Compound, Space group, Theory, Result
Sc8NiZn2, C2/m, DFT (r2SCAN), elastic modulus c46 2.5 GPa
Ni(UO2)2(AsO4)2·12H2O, P-1, r²SCAN+U+rVV10, elastic modulus c24 -0.5 GPa; elastic modulus c25 0.9 GPa; elastic modulus c26 -2.2 GPa; elastic modulus c34 1.8 GPa; elastic modulus c35 -4.3 GPa; elastic modulus c36 -1.0 GPa
O6PdSr2Te, C2/m, DFT (r2SCAN), elastic modulus c44 80.5 GPa; elastic modulus c55 24.7 GPa; elastic modulus c66 21.9 GPa; elastic modulus c15 -1.6 GPa; elastic modulus c25 9.1 GPa; elastic modulus c35 32.0 GPa
Ir3B2 (iridium boride), Fdd2, DFT (r2SCAN), elastic modulus c11 458 GPa; elastic modulus c12 160 GPa; elastic modulus c13 216 GPa; elastic modulus c22 455 GPa; elastic modulus c23 282 GPa; elastic modulus c33 443 GPa
TaWO4 (tantalum tungsten oxide), Cmmm, r²SCAN+U, elastic modulus c44 43.1 GPa; elastic modulus c55 145 GPa; elastic modulus c66 17.3 GPa
Ca4NiO6 (calcium nickel oxide), R-3c, r²SCAN+U, elastic modulus c11 211 GPa; elastic modulus c12 81.5 GPa; elastic modulus c13 69.2 GPa; elastic modulus c33 267 GPa; elastic modulus c44 72.2 GPa; elastic modulus c14 7.7 GPa
Ba5In5O12 (barium indium oxide), P-1, DFT (r2SCAN), elastic modulus c24 15.0 GPa; elastic modulus c25 2.1 GPa; elastic modulus c26 8.5 GPa; elastic modulus c34 3.0 GPa; elastic modulus c35 -10.7 GPa; elastic modulus c36 -0.1 GPa
C9H25NOPbSi2, P-1, r²SCAN+rVV10, elastic modulus c24 1.5 GPa; elastic modulus c25 0.4 GPa; elastic modulus c26 -0.5 GPa; elastic modulus c34 3.1 GPa; elastic modulus c35 -0.2 GPa; elastic modulus c36 1.0 GPa